Relaxed structures from a DFT study of cleavage through a sheet of C on Si sites in the (111) plane of CoSi2 (Fm-3m); fluorite-type structure, 2.05 C per nm² or 1 per 4 primitive cells of the plane, neutral cell, cut between atomic planes 1.53 Å apart, with Si outermost on both sides

They can include metastable forms, forms that only their symmetry keeps from distorting, and reference structures, such as a clean host or a free molecule. Many lattices were held, and may come from another functional. Learned potentials proposed many of the starting structures, and made any amorphous part.

A slab (1 C, 16 Co and 31 Si atoms), relaxed in r2SCAN with the first 16 atoms held:
48
Lattice="7.5133 0 0 3.7567 6.5068 0 0 0 23.2" pbc="T T F"
Co 3.757 2.168 10.084
Co 7.514 2.168 10.084
Co 5.636 5.421 10.084
Co 9.392 5.421 10.084
Si 1.879 3.252 10.851
Si 5.636 3.252 10.851
Si 3.757 6.506 10.851
Si 7.514 6.506 10.851
Si 3.757 2.168 12.385
Si 7.514 2.168 12.385
Si 5.636 5.421 12.385
Si 9.392 5.421 12.385
Co 1.879 3.252 13.151
Co 5.636 3.252 13.151
Co 3.757 6.506 13.151
Co 7.514 6.506 13.151
Si 0.009 0.004 6.384
Si 3.764 0.005 6.389
Si 1.887 3.256 6.389
Si 5.644 3.258 6.385
Co 1.889 1.09 7.036
Co 5.647 1.089 7.027
Co 3.768 4.344 7.027
Co 7.525 4.343 7.038
Si 3.769 2.175 7.79
Si 7.523 2.173 7.788
Si 5.644 5.426 7.788
Si 9.403 5.427 7.788
Si 1.88 1.084 9.333
Si 5.634 1.083 9.328
Si 3.756 4.336 9.328
Si 7.513 4.337 9.334
Si 1.876 1.082 13.92
Si 5.626 1.08 13.902
Si 3.749 4.331 13.902
Si 7.534 4.349 13.902
Si 9.324 3.202 15.419
Si 5.676 3.276 15.389
Si 7.436 6.472 15.419
Si 11.197 6.463 15.481
Co 1.772 1.022 16.209
Co 5.449 1.153 16.23
Co 3.724 4.14 16.23
Co 7.498 4.328 16.209
C 4.264 2.461 16.562
Si 9.378 5.413 16.813
Si 7.44 2.147 16.866
Si 5.58 5.368 16.866

A slab (1 C, 16 Co and 31 Si atoms), relaxed in r2SCAN with the first 16 atoms held:
48
Lattice="7.5133 0 0 3.7567 6.5068 0 0 0 23.2" pbc="T T F"
Co 3.756 2.169 10.084
Co 7.513 2.169 10.084
Co 5.635 5.422 10.084
Co 9.391 5.422 10.084
Si 0 0 10.851
Si 3.756 0 10.851
Si 1.878 3.253 10.851
Si 5.635 3.253 10.851
Si 3.756 2.169 12.385
Si 7.513 2.169 12.385
Si 5.635 5.422 12.385
Si 9.391 5.422 12.385
Co 0 0 13.151
Co 3.756 0 13.151
Co 1.878 3.253 13.151
Co 5.635 3.253 13.151
Si 5.637 3.254 6.378
Si 9.39 3.254 6.379
Si 3.758 6.506 6.373
Si 7.513 6.504 6.378
Co 1.879 1.084 7.026
Co 5.635 1.084 7.023
Co 3.757 4.337 7.026
Co 7.514 4.337 7.042
Si 3.757 2.168 7.788
Si 7.513 2.167 7.786
Si 5.635 5.422 7.786
Si 9.393 5.422 7.786
Si 1.879 1.084 9.324
Si 5.634 1.085 9.324
Si 3.757 4.337 9.324
Si 7.513 4.337 9.334
Si 1.882 1.085 13.886
Si 5.629 1.088 13.891
Si 3.757 4.333 13.886
Si 7.515 4.336 13.894
Si 1.882 3.251 15.417
Si 5.653 3.262 15.41
Si 7.514 6.486 15.41
Si 7.511 0.001 15.473
Co 2.016 1.155 16.194
Co 5.485 1.171 16.197
Co 3.764 4.183 16.194
Co 7.524 4.331 16.198
C 3.724 2.187 16.34
Si 7.516 2.134 16.835
Si 5.614 5.434 16.831
Si 9.423 5.437 16.835

A periodic cell of the crystal with a sheet of the guest (Co16Si31C), relaxed in r2SCAN with its height free:
{"group": "R3m", "cell": {"a": 7.513, "c": 36.517}, "sites": [["C", "3a", 0, 0, 0.3686], ["Co", "3a", 0, 0, 0.0404], ["Co", "3a", 0, 0, 0.3175], ["Co", "3a", 0, 0, 0.5408], ["Co", "3a", 0, 0, 0.7896], ["Co", "9b", 0.0003, 0.5002, 0.7908], ["Co", "9b", 0.0013, 0.5007, 0.2905], ["Co", "9b", 0.028, 0.514, 0.0386], ["Co", "9b", 0.169, 0.338, 0.8759], ["Si", "3a", 0, 0, 0.1041], ["Si", "3a", 0, 0, 0.2271], ["Si", "3a", 0, 0, 0.4779], ["Si", "3a", 0, 0, 0.6022], ["Si", "3a", 0, 0, 0.7267], ["Si", "3a", 0, 0, 0.8539], ["Si", "3a", 0, 0, 0.9772], ["Si", "9b", 0.0003, 0.5001, 0.4789], ["Si", "9b", 0.0011, 0.5006, 0.1033], ["Si", "9b", 0.004, 0.502, 0.7292], ["Si", "9b", 0.1671, 0.3342, 0.5611], ["Si", "9b", 0.1672, 0.3344, 0.6871], ["Si", "9b", 0.1673, 0.3346, 0.1866], ["Si", "9b", 0.1696, 0.3392, 0.939], ["Si", "9b", 0.1742, 0.3484, 0.3103]]}

A periodic cell of the crystal with a sheet of the guest (1 C, 16 Co and 31 Si atoms), relaxed in r2SCAN with its height free:
48
Lattice="7.5133 0 0 3.7567 6.5068 0 -3.7567 -2.1689 12.1323" pbc="T T T"
Si 1.871 3.288 0.71
Si -0.053 0.061 0.803
Si 3.691 0.154 0.867
Si 5.495 3.278 0.867
Co 7.431 4.416 0.935
Co 1.814 1.165 1.527
Co 5.555 1.161 1.531
Co 3.681 4.399 1.527
Si 7.466 2.274 2.21
Si 5.605 5.47 2.24
Si 9.303 5.456 2.21
Si 3.68 2.244 2.332
Si 7.495 4.379 3.737
Si 1.859 1.12 3.824
Si 5.618 1.125 3.819
Si 3.743 4.382 3.824
Co 7.499 2.231 4.513
Co 5.652 5.443 4.516
Co 9.357 5.449 4.513
Co 3.739 2.209 4.581
Si 0.003 0.029 5.311
Si 3.752 0.039 5.322
Si 1.865 3.291 5.318
Si 5.625 3.283 5.322
Si -1.839 -1.061 6.834
Si 1.928 -1.083 6.816
Si 0.026 2.168 6.834
Si 3.758 2.198 6.859
Co 3.789 0.031 7.619
Co 1.877 3.284 7.612
Co 5.65 3.255 7.619
Co 0.095 -0.025 7.675
Si 5.698 1.078 8.305
Si 7.507 4.372 8.317
Si 1.958 1.13 8.414
Si 3.783 4.292 8.414
Si 1.787 3.337 9.83
Si 0.182 -0.075 9.941
Si 3.9 0.048 9.897
Si 5.692 3.151 9.897
Co 5.853 0.989 10.602
Co 7.475 4.39 10.631
Co 2.335 1.391 10.844
Co 3.746 3.835 10.844
C 4.235 1.923 11.194
Si -1.832 -1.143 11.365
Si 1.889 -1.06 11.385
Si 0.1 2.204 11.365
